Ca3In2Si3O12 (space group Ia-3d), self-trapped hole / DFT-r2SCAN / self-trapping energy: 0.88 eV / level energy relative to the VBM (E − E$_{VBM}$): 2.52 eV / lattice distortion energy: 1.64 eV
Bi3 O6 Sc1 (space group R$\bar{3}$, No. 148), Bi antisite on the Sc site, site 3a at 0 0 0 / r²SCAN with HSE06 band edges (remark: further charges may be stable) / emission FWHM at room temperature for electron capture in charge state +2: 0.66 eV
H1 In1 O4 Se1 (space group P$\bar{1}$, No. 2), Ni incorporated on the In sublattice, site 2i at 0.11 0.02 0.19, in the growth that favours it most / r²SCAN with HSE06 band edges (remark: further charges may be stable) / E$_f$(q = +1, E$_F$ = E$_{VBM}$): 0.32 eV / E$_f$(q = 0, E$_F$ = E$_{VBM}$): 1.39 eV / E$_f$(q = -1, E$_F$ = E$_{VBM}$): 3.12 eV
Mg3 O4 Zn1 (space group Cm, No. 8), vacancy on the O sublattice, site 2a at 0.3 0 0.3 / r²SCAN with HSE06 band edges (remark: further charges may be stable) / ε(2+/+) − E$_v$: 2.20 eV / E$_c$ − ε(2+/+): 2.12 eV / ε(+/0) − E$_v$: 2.31 eV / E$_c$ − ε(+/0): 2.01 eV
(11$\bar{1}$)-oriented In1 Ir1 O4 surface (space group P2$_1$/c, No. 14), top layer O, then O and O / DFT-r2SCAN / E$_{vac}$ − E$_F$: 5.96 eV
(100)-oriented cubic Laves phase PuNi$_2$ surface, top layer 2 Ni, then Pu / DFT-r2SCAN / E$_{vac}$ − E$_F$: 3.85 eV
KZn4P3 (space group R-3m), P on Zn's site, site 6c at 0 0 0.41 / DFT-HSE06 / ε(3+/+) − E$_v$: 0.18 eV / E$_c$ − ε(3+/+): 1.01 eV
o-hafnia (space group Pca2$_1$, No. 29), Mg incorporated on the Hf sublattice / DFT-HSE06 / ε(+/0) − E$_v$: 0.83 eV / E$_c$ − ε(+/0): 5.25 eV / ε(0/2−) − E$_v$: 1.35 eV / E$_c$ − ε(0/2−): 4.74 eV
perovskite potassium magnesium trifluoride, Li incorporated on the Mg sublattice / r²SCAN with HSE06 band edges (remark: further charges may be stable) / no. of unpaired e⁻ (charge 0): 1 / no. of unpaired e⁻ (charge -1): 0.00
SrCa2O3 (space group P-3m1), interstitial Sr / r²SCAN with HSE06 band edges / ε(2+/+) − E$_v$: 4.87 eV / E$_c$ − ε(2+/+): 0.13 eV / ε(+/0) − E$_v$: 4.97 eV / E$_c$ − ε(+/0): 0.03 eV
(11$\bar{2}$)-oriented La2 O9 Si1 Ti2 surface (space group C2/m, No. 12), top layer O, then O and 2 O, from the bulk band edges / DFT-r2SCAN / E$_{vac}$ − E$_{CBM}$: 3.66 eV
Fe1 Sb1 Se1 (space group P2$_1$/c, No. 14), I incorporated on the Se sublattice / r²SCAN with HSE06 band edges / zero-phonon energy for hole capture at a centre of charge 0: 0.75 eV / d$_{FC}$ (hole capture, initial charge state 0): 0.13 eV / average phonon energy for hole capture in charge state 0: 30 meV / Huang–Rhys factor S (lower bound, hole capture, q = 0): 4.2 / ΔE$_b$ (classical, nonradiative hole capture, q = 0): 0.77 eV / E$_{em}$ (radiative h⁺ capture, initial charge 0): 0.62 eV
wurtzite beryllia, vacancy-assisted diffusion of substitutional Sc on Be sites, q = -1 / DFT-HSE06 / E$_{mig}$ within the (0 0 1) plane: 2.39 eV
Ta2NbC3 (space group Immm), (101) surface, ending in TaC over NbC / DFT-r2SCAN / surface relaxation Δz of the outer C atoms (relative to the slab center, outward positive): 0.02 angstrom / surface relaxation Δz of the outer Ta atoms (relative to the slab center, outward positive): -0.22 angstrom
zinc blende indium(III) phosphide (space group F$\bar{4}$3m, No. 216), Mg incorporated on the In sublattice paired with Mg incorporated on the In sublattice / DFT-r2SCAN / lowest calculated energy vs. the NN pair (charge -2, separation 5.91 Å): -0.09 eV
S1 Sr3 Te2 (space group I4/mmm, No. 139), interstitial S / DFT-HSE06 (remark: further charges may be stable) / ε(0/2−) − E$_v$: 2.12 eV / E$_c$ − ε(0/2−): 0.38 eV